compound; symmetry; theory; heat of formation [eV per atom]; measured
CaLa2Ir9; R-3m; r2SCAN; -0.48; -
tetragonal AlCu2BS4; I-4; r2SCAN; -0.70; -
NaYGe2Br8; P-1; r2SCAN+rVV10; -1.26; -
tetragonal Al8Mn4U; I4/mmm; r2SCAN; -0.31; -
orthorhombic Ru; Fmm2; r2SCAN; 0.12; -
DyCo2B2; I4/mmm; r2SCAN; -0.54; -
orthorhombic NiGe2; Cmce; r2SCAN; -0.09; -
tetragonal Ga7AgSr2; P-4m2; r2SCAN; -0.45; -
orthorhombic AlGaS3; Pnma; r2SCAN; -1.03; -
PtAuZn6; R-3m; r2SCAN; -0.23; -
tetragonal AgLa2; P4/mmm; r2SCAN; -0.17; -
VOF; P21/c; r2SCAN+U; -2.81; -
Hf3CPN; P-3m1; r2SCAN; -1.41; -
CaScPt2Ga2; P-3m1; r2SCAN; -1.05; -
monoclinic LuTlGeTe3; P21/m; r2SCAN+rVV10; -0.76; -
tetragonal Pt2NiCo; P4/mmm; r2SCAN; -0.13; -
monoclinic ZnCd2PbF8; P2/m; r2SCAN; -2.47; -
α-MnSO4; -; r2SCAN+U; -1.85; formation enthalpy = -251.2 kcal/mol (291 K)
monoclinic TcPbO4F; C2/m; r2SCAN+rVV10; -1.71; -
TlCoCrF6; Cm; r2SCAN+U; -2.60; -
monoclinic SnSr2Se4; P21/c; r2SCAN+rVV10; -1.52; -
CrIrPd2; P4/mmm; r2SCAN; -0.04; -
trigonal ScZnRbBr6; P312; r2SCAN+rVV10; -1.62; -
MgRhZn4; F-43m; r2SCAN; -0.28; -